DFT results

ottemannite (Sn2S3), uniaxially strained by +1.5% along [010], zero transverse strain by GGA-PBEsol => strain energy per atom 1.459 meV atom⁻¹, longitudinal stress in uniaxial tension (+) or compression (−) 1.332 GPa
ordered InTe0.5Se0.5 in Cm, no. 8, uniaxial [010] strain of +3% by rVV10 (remark: doubtful: it relaxed to a cell whose proportions differ from the given one's by over 8%) => strain energy per atom 3.302 meV atom⁻¹, longitudinal stress in uniaxial tension (+) or compression (−) 1.138 GPa